When holes in Mg3In2S6 [R3] is calculated with r²SCAN + spin-orbit coupling, the Seebeck coefficient at 600 K (doping 1e+18 per cm³) is 703 μV/K, the Seebeck coefficient at 600 K (doping 1e+19 per cm³) is 505 μV/K, the Seebeck coefficient at 600 K (doping 1e+20 per cm³) is 308 μV/K and the Seebeck coefficient at 600 K (doping 1e+21 per cm³) is 122 μV/K.

When hole carriers in yttrium borohydride monoammoniate (Y(NH₃)(BH₄)₃) [#36] is calculated with r²SCAN + spin-orbit coupling, the Seebeck coefficient at 600 K (doping 1e+18 per cm³) is 758 μV/K, the Seebeck coefficient at 600 K (doping 1e+19 per cm³) is 559 μV/K, the Seebeck coefficient at 600 K (doping 1e+20 per cm³) is 362 μV/K and the Seebeck coefficient at 600 K (doping 1e+21 per cm³) is 176 μV/K.

When holes in hexagonal Li3P [P63/mmc] is calculated with HSE06 + spin-orbit coupling, the Seebeck coefficient at 600 K (doping 1e+18 per cm³) is 654 μV/K, the Seebeck coefficient at 600 K (doping 1e+19 per cm³) is 456 μV/K, the Seebeck coefficient at 600 K (doping 1e+20 per cm³) is 262 μV/K and the Seebeck coefficient at 600 K (doping 1e+21 per cm³) is 92 μV/K.

We ran HSE06 + spin-orbit coupling on hole carriers in BaMgSiS₄ [#11] and found that its Seebeck coefficient at 600 K (doping 1e+18 per cm³) is 683 μV/K, its Seebeck coefficient at 600 K (doping 1e+19 per cm³) is 485 μV/K, its Seebeck coefficient at 600 K (doping 1e+20 per cm³) is 288 μV/K and its Seebeck coefficient at 600 K (doping 1e+21 per cm³) is 95 μV/K.